When W7TiO16 (P1, No. 1) is calculated with GGA-PBEsol, the average volume per atom is 10.0 Å3/atom.